Q: What does HSE06 hybrid DFT give for Pt2Mo [Immm] (-3% strain along the [010] axis, no transverse cell relaxation)?
A: The electronic DOS in a window of about ±0.2 eV centered on the Fermi energy is 0.459 states/eV per atom, the average Fermi velocity is 6.612 10⁵ m/s, the energy relative to the unstrained structure is 20.88 meV atom⁻¹ and the longitudinal stress in uniaxial tension (+) or compression (−) is -15.56 GPa.

Q: What does r²SCAN+rVV10 give for MnCrNb2 [Fm-3m] (fixed Nb2CrRu cell)?
A: The total magnetic moment per atom is 0.19 Bohr magnetons per atom.

Task: estimate the r²SCAN0 result for In2YCsI4Br2 [P1] (+2% uniaxial deformation along [001]).
Answer: calculated band gap 3.82 eV

Q: What does HSE06 hybrid DFT give for CuRhRuNb [Pmmm]?
A: The ΔHf is -0.31 eV/atom.